Ni(CH2CHCH2)2(ads) on (Al,Ni)-terminated NiAl(110) with H preadsorbed at 10.7 nm⁻², surface cell area 0.94 nm²; rev-vdW-DF2 (remark: the layer rearranges into a higher form than its reference, and a lower one may exist); smallest bond length between Ni of the adsorbate and Al of the surface 2.43 Å; shortest bond from adsorbate Ni to surface Ni 2.57 Å; smallest bond length between C of the adsorbate and Al of the surface 2.07 Å; longest Ni-C bond length in the adsorbate 2.22 Å; length of the longest C-C bond within the adsorbed species 1.47 Å